## α-cristobalite SiO2(101) with 4.9 single silanols per nm², band of the O-H stretch of weakly hydrogen-bonded OH bonded to Si (2 modes per cell) at the reacting site after the step O-H* + HfCl4 → O-HfCl3* + HCl, 1.6 nm² cell
rev-vdW-DF2 results
remark: such values missed their lab check in r2SCAN+rVV10; the product may have lower forms
harmonic vibrational frequency (intensity-weighted average): 3644 1/cm